Within r2SCAN, orthorhombic Co4ZrTaSi4 in #65 ((001) in-plane biaxial strain of +0.8%) is found to have a d_max from Ta to its first coordination shell of 3.032 Å and a strain perpendicular to the (001) plane of -0.422 %.
tetragonal Ga2AlP2As in #119 ((001) in-plane biaxial strain of -1.5%) was studied in DD-RSH-CAM, where its theoretical band-gap energy equals 2.0 eV.
Within PET-OMat-S (machine-learned potential), trigonal In3AlAs2P2 in #156 is found to have a cell volume per atom of 26 Å³ per atom.
CdZn4S5 in R3m was studied in Stillinger-Weber (force field), where its isotropic shear modulus μ (Hill approximation) equals 29.25 GPa, its Young's modulus E in the Hill approximation equals 78.15 GPa, its second-order elastic constant C11 equals 121.4 GPa, its second-order elastic constant C12 equals 56.39 GPa, its second-order elastic constant C13 equals 58.24 GPa and its second-order elastic constant C33 equals 126.5 GPa.